{"compound": "alpha′-CoFe", "system": "Si_{Fe}, sublattice concentration 1/16", "method": "r2SCAN", "density of states within about 0.4 eV of the Fermi level [states/eV per atom]": 0.405, "spin polarisation near the Fermi level [%]": -35.73, "net spin moment of the cell [μB]": 73.47, "largest spin moment on one atom [μB]": 3.110}